crystal; space group; functional; remark; mixing energy relative to Sr2HfSnO6 and Ca2HfSnO6 in the I4/m structure [meV atom⁻¹]
SnHfCaSrO6; I-4; PBE0; doubtful: it includes the strain energy of another functional's geometry; 1.964
Sr3CaHf2Sn2O12; P-4; MACE-MPA-0 (machine-learned potential); doubtful: the cell and its end members may not have kept one structure; 2.585